DFT results

a learned potential, harmonic, on a structure that the potential relaxed and DFT didn't run on Li2PdH6 (Fm-3m), element: Li finished: lowest optical phonon at Γ (negative if imaginary) by a learned potential = 120 cm⁻¹, highest phonon at Γ without the LO shift by a learned potential = 2070 cm⁻¹, lowest phonon among the waves that double the cell (negative if imaginary) by a learned potential = 74 cm⁻¹, most imaginary phonon (negative, or 0 if there is none) by a learned potential = 0 cm⁻¹, top of the phonon spectrum by a learned potential = 2083 cm⁻¹, mean phonon frequency by a learned potential = 793 cm⁻¹
a learned potential, harmonic, on a structure that the potential relaxed and DFT didn't run on Ag1 Hg1 In1 S3 Se1 Zn1 (P1, #1) finished: lowest optical phonon at Γ (negative if imaginary) by a learned potential = 32 cm⁻¹, highest phonon at Γ without the LO shift by a learned potential = 333 cm⁻¹, lowest phonon among the waves that double the cell (negative if imaginary) by a learned potential = 27 cm⁻¹, most imaginary phonon (negative, or 0 if there is none) by a learned potential = 0 cm⁻¹, top of the phonon spectrum by a learned potential = 351 cm⁻¹, mean phonon frequency by a learned potential = 171 cm⁻¹
a learned potential, harmonic, on a structure that the potential relaxed and DFT didn't run on F1 N1 O2 (Pbcn, #60) finished: lowest optical phonon at Γ (negative if imaginary) by a learned potential = -38 cm⁻¹, highest phonon at Γ without the LO shift by a learned potential = 1835 cm⁻¹, lowest phonon among the waves that double the cell (negative if imaginary) by a learned potential = -32 cm⁻¹, most imaginary phonon (negative, or 0 if there is none) by a learned potential = -38 cm⁻¹, top of the phonon spectrum by a learned potential = 1867 cm⁻¹
a learned potential, harmonic, on a structure that the potential relaxed and DFT didn't run on Mg1 Te1 (P6422, #181) finished: lowest optical phonon at Γ (negative if imaginary) by a learned potential = 22 cm⁻¹, highest phonon at Γ without the LO shift by a learned potential = 308 cm⁻¹, lowest phonon among the waves that double the cell (negative if imaginary) by a learned potential = 17 cm⁻¹, most imaginary phonon (negative, or 0 if there is none) by a learned potential = 0 cm⁻¹, top of the phonon spectrum by a learned potential = 312 cm⁻¹, mean phonon frequency by a learned potential = 152 cm⁻¹
a learned potential, harmonic, on a structure that the potential relaxed and DFT didn't run on O5 Ta1 V1 (Pnma, #62) finished: lowest optical phonon at Γ (negative if imaginary) by a learned potential = -36 cm⁻¹, highest phonon at Γ without the LO shift by a learned potential = 1088 cm⁻¹, lowest phonon among the waves that double the cell (negative if imaginary) by a learned potential = -39 cm⁻¹, most imaginary phonon (negative, or 0 if there is none) by a learned potential = -39 cm⁻¹, top of the phonon spectrum by a learned potential = 1089 cm⁻¹
a learned potential, harmonic, on a structure that the potential relaxed and DFT didn't run on Be4 F16 Li7 Na1 (Pm, #6), element: Li finished: lowest optical phonon at Γ (negative if imaginary) by a learned potential = 40 cm⁻¹, highest phonon at Γ without the LO shift by a learned potential = 951 cm⁻¹, lowest phonon among the waves that double the cell (negative if imaginary) by a learned potential = 20 cm⁻¹, most imaginary phonon (negative, or 0 if there is none) by a learned potential = 0 cm⁻¹, top of the phonon spectrum by a learned potential = 984 cm⁻¹, mean phonon frequency by a learned potential = 375 cm⁻¹
a learned potential, harmonic, on a structure that the potential relaxed and DFT didn't run on Mg2Be8Se7S3 (P-4m2), element: Mg finished: lowest optical phonon at Γ (negative if imaginary) by a learned potential = 44 cm⁻¹, highest phonon at Γ without the LO shift by a learned potential = 621 cm⁻¹, lowest phonon among the waves that double the cell (negative if imaginary) by a learned potential = 19 cm⁻¹, most imaginary phonon (negative, or 0 if there is none) by a learned potential = 0 cm⁻¹, top of the phonon spectrum by a learned potential = 621 cm⁻¹, mean phonon frequency by a learned potential = 326 cm⁻¹
a learned potential, harmonic, on a structure that the potential relaxed and DFT didn't run on Ga8 Mg3 S6 Se9 (P1, #1), element: Mg finished: lowest optical phonon at Γ (negative if imaginary) by a learned potential = 38 cm⁻¹, highest phonon at Γ without the LO shift by a learned potential = 424 cm⁻¹, lowest phonon among the waves that double the cell (negative if imaginary) by a learned potential = 20 cm⁻¹, most imaginary phonon (negative, or 0 if there is none) by a learned potential = 0 cm⁻¹, top of the phonon spectrum by a learned potential = 436 cm⁻¹, mean phonon frequency by a learned potential = 199 cm⁻¹
a learned potential, harmonic, on a structure that the potential relaxed and DFT didn't run on Rb2BaCu (P-3m1) finished: lowest optical phonon at Γ (negative if imaginary) by a learned potential = 8 cm⁻¹, highest phonon at Γ without the LO shift by a learned potential = 118 cm⁻¹, lowest phonon among the waves that double the cell (negative if imaginary) by a learned potential = 3 cm⁻¹, most imaginary phonon (negative, or 0 if there is none) by a learned potential = 0 cm⁻¹, top of the phonon spectrum by a learned potential = 129 cm⁻¹, mean phonon frequency by a learned potential = 61 cm⁻¹
a learned potential, harmonic, on a structure that the potential relaxed and DFT didn't run on Gd1 Na1 O6 Ti2 (Cmc21, #36) finished: lowest optical phonon at Γ (negative if imaginary) by a learned potential = -157 cm⁻¹, highest phonon at Γ without the LO shift by a learned potential = 852 cm⁻¹, lowest phonon among the waves that double the cell (negative if imaginary) by a learned potential = -125 cm⁻¹, most imaginary phonon (negative, or 0 if there is none) by a learned potential = -157 cm⁻¹, top of the phonon spectrum by a learned potential = 852 cm⁻¹
a learned potential, harmonic, on a structure that the potential relaxed and DFT didn't run on La4Ni2TiSnO12 (P-1) finished: lowest optical phonon at Γ (negative if imaginary) by a learned potential = -146 cm⁻¹, highest phonon at Γ without the LO shift by a learned potential = 732 cm⁻¹, lowest phonon among the waves that double the cell (negative if imaginary) by a learned potential = -146 cm⁻¹, most imaginary phonon (negative, or 0 if there is none) by a learned potential = -146 cm⁻¹, top of the phonon spectrum by a learned potential = 735 cm⁻¹
a learned potential, harmonic, on a structure that the potential relaxed and DFT didn't run on B3 C2 Ta5 (Cmcm, #63) finished: lowest optical phonon at Γ (negative if imaginary) by a learned potential = 49 cm⁻¹, highest phonon at Γ without the LO shift by a learned potential = 715 cm⁻¹, lowest phonon among the waves that double the cell (negative if imaginary) by a learned potential = 25 cm⁻¹, most imaginary phonon (negative, or 0 if there is none) by a learned potential = 0 cm⁻¹, top of the phonon spectrum by a learned potential = 716 cm⁻¹, mean phonon frequency by a learned potential = 377 cm⁻¹
a learned potential, harmonic, on a structure that the potential relaxed and DFT didn't run on Be2 Co3 Ge2 (R-3m, #166) finished: lowest optical phonon at Γ (negative if imaginary) by a learned potential = 126 cm⁻¹, highest phonon at Γ without the LO shift by a learned potential = 463 cm⁻¹, lowest phonon among the waves that double the cell (negative if imaginary) by a learned potential = 78 cm⁻¹, most imaginary phonon (negative, or 0 if there is none) by a learned potential = 0 cm⁻¹, top of the phonon spectrum by a learned potential = 466 cm⁻¹, mean phonon frequency by a learned potential = 269 cm⁻¹
a learned potential, harmonic, on a structure that the potential relaxed and DFT didn't run on B8 Sc3 Ti1 (P6/mmm, #191), element: Ti finished: lowest optical phonon at Γ (negative if imaginary) by a learned potential = 281 cm⁻¹, highest phonon at Γ without the LO shift by a learned potential = 856 cm⁻¹, lowest phonon among the waves that double the cell (negative if imaginary) by a learned potential = 208 cm⁻¹, most imaginary phonon (negative, or 0 if there is none) by a learned potential = 0 cm⁻¹, top of the phonon spectrum by a learned potential = 868 cm⁻¹, mean phonon frequency by a learned potential = 511 cm⁻¹
a learned potential, harmonic, on a structure that the potential relaxed and DFT didn't run on La2BiAl3O9 (P3c1) finished: lowest optical phonon at Γ (negative if imaginary) by a learned potential = -12 cm⁻¹, highest phonon at Γ without the LO shift by a learned potential = 787 cm⁻¹, lowest phonon among the waves that double the cell (negative if imaginary) by a learned potential = 30 cm⁻¹, most imaginary phonon (negative, or 0 if there is none) by a learned potential = -12 cm⁻¹, top of the phonon spectrum by a learned potential = 789 cm⁻¹
a learned potential, harmonic, on a structure that the potential relaxed and DFT didn't run on Br4 Cs1 Hg1 K1 (Pnma, #62) finished: lowest optical phonon at Γ (negative if imaginary) by a learned potential = -31 cm⁻¹, highest phonon at Γ without the LO shift by a learned potential = 192 cm⁻¹, lowest phonon among the waves that double the cell (negative if imaginary) by a learned potential = -29 cm⁻¹, most imaginary phonon (negative, or 0 if there is none) by a learned potential = -31 cm⁻¹, top of the phonon spectrum by a learned potential = 201 cm⁻¹
a learned potential, harmonic, on a structure that the potential relaxed and DFT didn't run on Be1 Br12 Y6 (R-3, #148) finished: lowest optical phonon at Γ (negative if imaginary) by a learned potential = 41 cm⁻¹, highest phonon at Γ without the LO shift by a learned potential = 522 cm⁻¹, lowest phonon among the waves that double the cell (negative if imaginary) by a learned potential = 26 cm⁻¹, most imaginary phonon (negative, or 0 if there is none) by a learned potential = 0 cm⁻¹, top of the phonon spectrum by a learned potential = 535 cm⁻¹, mean phonon frequency by a learned potential = 135 cm⁻¹
a learned potential, harmonic, on a structure that the potential relaxed and DFT didn't run on hexagonal Ta2N (P-31m, #162) finished: lowest optical phonon at Γ (negative if imaginary) by a learned potential = 114 cm⁻¹, highest phonon at Γ without the LO shift by a learned potential = 627 cm⁻¹, lowest phonon among the waves that double the cell (negative if imaginary) by a learned potential = 72 cm⁻¹, most imaginary phonon (negative, or 0 if there is none) by a learned potential = 0 cm⁻¹, top of the phonon spectrum by a learned potential = 633 cm⁻¹, mean phonon frequency by a learned potential = 301 cm⁻¹
a learned potential, harmonic, on a structure that the potential relaxed and DFT didn't run on Hg1 S2 Tl2 (I4/mmm, #139) finished: lowest optical phonon at Γ (negative if imaginary) by a learned potential = -51 cm⁻¹, highest phonon at Γ without the LO shift by a learned potential = 361 cm⁻¹, lowest phonon among the waves that double the cell (negative if imaginary) by a learned potential = -84 cm⁻¹, most imaginary phonon (negative, or 0 if there is none) by a learned potential = -84 cm⁻¹, top of the phonon spectrum by a learned potential = 388 cm⁻¹
a learned potential, harmonic, on a structure that the potential relaxed and DFT didn't run on Ba3 O1 Si1 (P63/mmc, #194) finished: lowest optical phonon at Γ (negative if imaginary) by a learned potential = -53 cm⁻¹, highest phonon at Γ without the LO shift by a learned potential = 384 cm⁻¹, lowest phonon among the waves that double the cell (negative if imaginary) by a learned potential = -28 cm⁻¹, most imaginary phonon (negative, or 0 if there is none) by a learned potential = -53 cm⁻¹, top of the phonon spectrum by a learned potential = 384 cm⁻¹
a learned potential, harmonic, on a structure that the potential relaxed and DFT didn't run on Cr1 Ge1 N4 Nb1 (P4122, #91) finished: lowest optical phonon at Γ (negative if imaginary) by a learned potential = -136 cm⁻¹, highest phonon at Γ without the LO shift by a learned potential = 844 cm⁻¹, lowest phonon among the waves that double the cell (negative if imaginary) by a learned potential = -122 cm⁻¹, most imaginary phonon (negative, or 0 if there is none) by a learned potential = -136 cm⁻¹, top of the phonon spectrum by a learned potential = 844 cm⁻¹
a learned potential, harmonic, on a structure that the potential relaxed and DFT didn't run on Mo2 O8 Rb1 Sm1 (P-3m1, #164) finished: lowest optical phonon at Γ (negative if imaginary) by a learned potential = 35 cm⁻¹, highest phonon at Γ without the LO shift by a learned potential = 961 cm⁻¹, lowest phonon among the waves that double the cell (negative if imaginary) by a learned potential = -19 cm⁻¹, most imaginary phonon (negative, or 0 if there is none) by a learned potential = -19 cm⁻¹, top of the phonon spectrum by a learned potential = 967 cm⁻¹
a learned potential, harmonic, on a structure that the potential relaxed and DFT didn't run on Ga4 Zn1 (I4/mmm, #139) finished: lowest optical phonon at Γ (negative if imaginary) by a learned potential = 6 cm⁻¹, highest phonon at Γ without the LO shift by a learned potential = 187 cm⁻¹, lowest phonon among the waves that double the cell (negative if imaginary) by a learned potential = 3 cm⁻¹, most imaginary phonon (negative, or 0 if there is none) by a learned potential = 0 cm⁻¹, top of the phonon spectrum by a learned potential = 194 cm⁻¹, mean phonon frequency by a learned potential = 103 cm⁻¹
a learned potential, harmonic, on a structure that the potential relaxed and DFT didn't run on Na4LiAgAl2F12 (R3) finished: lowest optical phonon at Γ (negative if imaginary) by a learned potential = 62 cm⁻¹, highest phonon at Γ without the LO shift by a learned potential = 683 cm⁻¹, lowest phonon among the waves that double the cell (negative if imaginary) by a learned potential = 39 cm⁻¹, most imaginary phonon (negative, or 0 if there is none) by a learned potential = 0 cm⁻¹, top of the phonon spectrum by a learned potential = 690 cm⁻¹, mean phonon frequency by a learned potential = 289 cm⁻¹